DFT results

HSE predicts that AlAsInSb (Pmm2, No. 25) (+3.6% uniaxial strain along [001]) has a calculated Eg^dir of 0.573 eV.

HSE06@PBE gives defect chalcopyrite CdGa2Te4 (+1% biaxial strain in the (100) plane) a calculated Eg^dir of 1.784 eV.

GW (G₀W₀@PBE) predicts that antifluorite Li2Se (Fm-3m, No. 225) has a calculated Eg^dir of 5.089 eV.

GGA-PBE predicts that Br5GeIRb2Sn (Pmmm, No. 47) (remark: doubtful: the gap is so narrow that the bands may be crossed or inverted) has a calculated Eg^dir of 0.016 eV.

WC gives C2O6Sn (C2, No. 5) a calculated Eg^dir of 2.824 eV.

HSE06@PBE gives hafnium zirconium oxide (HfZrO4) (P21/m, No. 11) (+1% uniaxial strain along [100]) a calculated Eg^dir of 6.403 eV.

HSE06@PBE gives PbSiPSb (R3m) a calculated Eg^dir of 1.711 eV.

r²SCAN gives TaVO5 (I4mm) a calculated Eg^dir of 0.435 eV.

GGA-PBEsol gives BrClK2 (C2/m, No. 12) (+6.75% shear strain between [100] and [010]) a calculated Eg^dir of 4.504 eV.

LDA predicts that lithium lead oxide (Li8PbO6) (R-3, No. 148) (at 2.5 GPa) has a calculated Eg^dir of 2.738 eV.

PBE+D3 predicts that cubic Bi2O7Sn2 has a calculated Eg^dir of 2.836 eV.

r²SCAN predicts that a freestanding sheet of gallium selenide (GaSe) (-1% uniaxial strain along a shortest lattice vector) has a calculated Eg^dir of 2.679 eV.

GGA-PBEsol predicts that BaCdCl2F2 (R-3m, No. 166) has a calculated Eg^dir of 3.164 eV.

optB86b-vdW predicts that sodium barium tantalum oxide (NaBa2Ta3O10) (P4/mmm, No. 123) has a calculated Eg^dir of 2.449 eV.

PBEsol+D3 predicts that a freestanding sheet of BiSbTe3 has a calculated Eg^dir of 0.998 eV.

HSE predicts that tungsten tin sulfide (WSnS4) (P-6m2, No. 187) (-2.4% biaxial strain in the (0001) plane) has a calculated Eg^dir of 1.950 eV.

HSE06@PBE gives ZrPb2O6 (C222) a calculated Eg^dir of 3.012 eV.

PBE0@PBE gives bismuth tantalum niobium oxide (Bi2TaNbO8) (Pm, No. 6) (-3% uniaxial strain along [100]) a calculated Eg^dir of 4.637 eV.

GGA-PBEsol predicts that strontium titanium tin oxide (Sr2TiSnO6) (P4/mmm, No. 123) has a calculated Eg^dir of 2.281 eV.

GGA-PBEsol gives zinc tin oxide (Zn2Sn3O8) (P63mc, No. 186) (-3% biaxial strain in the (0001) plane) a calculated Eg^dir of 1.535 eV.

GGA-PBE predicts that lithium silver chloride (LiAgCl2) (R-3m, No. 166) has a calculated Eg^dir of 3.041 eV.

GW (G₀W₀@PBE) predicts that sodium lithium vanadium oxide (NaLiV2O4) (P-3m1, No. 164) has a calculated Eg^dir of 1.732 eV.

LDA gives Ge2O6Ti (C222, No. 21) (at 7.5 GPa) a calculated Eg^dir of 4.222 eV.

vdW-DF-C09 predicts that AuAg2Br3 (Cmcm) (remark: doubtful: the gap is so narrow that the bands may be crossed or inverted) has a calculated Eg^dir of 0.049 eV.